DFT results

an O vacancy with added 2 H near the interface of amorphous HfO2 on amorphous In2O3, 2.0 Å into the amorphous HfO2 from interface 1 | r2SCAN (remark: one site in one model; includes a wider rearrangement of the stack; a lower structure may be missing; the passivant doesn't stay bonded at the defect; not checked against measurements) | interstitial-H binding energy (positive if bound) relative to 2 separate H_i 5.4 Å into amorphous HfO2, Fermi energy at the a-In2O3 VBM: 0.59 eV | H binding energy, positive when bound, referenced to 2 separate H_i 5.4 Å into a-HfO2, EF at the CBM of a-In2O3: 0.59 eV